{"formula": "Fe2S3", "sg": "P21/m", "xc": "BLYP", "remark": "doubtful: the result may owe much to the strain of another method's geometry", "magnetic moment [μB per atom]": 0.08}
{"formula": "Zr2VS4Te2", "sg": "Cm", "xc": "r2SCAN+SOC", "magnetic moment [μB per atom]": 0.15}
{"formula": "lead vanadium sulfide (PbVS3)", "sg": "Cmc2_1", "case": "in the unit cell of BaVS3", "xc": "WC", "magnetic moment [μB per atom]": 0.14}
{"formula": "TaNbVWTe8", "sg": "Cm", "case": "(100) in-plane biaxial strain of +1.5%", "xc": "LDA", "remark": "doubtful", "magnetic moment [μB per atom]": 0.12}
{"formula": "manganese disulfide", "sg": "P6_3mc", "case": "(0001) in-plane biaxial strain of -1.2%", "xc": "rev-vdW-DF2", "magnetic moment [μB per atom]": 0.92}
{"formula": "CuMnO2", "sg": "P-1", "case": "+0.5% uniaxial strain along [100]", "xc": "PBEsol", "magnetic moment [μB per atom]": 0.00}
{"formula": "chromium iron telluride (CrFe2Te4)", "sg": "Cm", "case": "in the unit cell of CrV2Te4", "xc": "PBEsol", "magnetic moment [μB per atom]": 0.28}
{"formula": "ordered Mn2HgSe0.5Te2.5", "sg": "Cm", "case": "in the unit cell of Cd4Hg2SeTe5", "xc": "r2SCAN", "magnetic moment [μB per atom]": 1.67}
{"formula": "CrPtF6", "sg": "P-1", "case": "spins alternating (001) planes", "xc": "PBEsol", "remark": "doubtful", "magnetic moment [μB per atom]": 0.12}
{"formula": "Ba2RuFeO6", "sg": "P4/mmm", "case": "P4/mmm order with 67% unlike pairs", "xc": "PBEsol", "magnetic moment [μB per atom]": 0.44}
{"formula": "paramontroseite vanadium dioxide", "case": "+1% [001] uniaxial strain", "xc": "PBEsol", "magnetic moment [μB per atom]": 0.33}
{"formula": "NaLi2CrF6", "sg": "R-3", "xc": "MS1", "magnetic moment [μB per atom]": 0.30}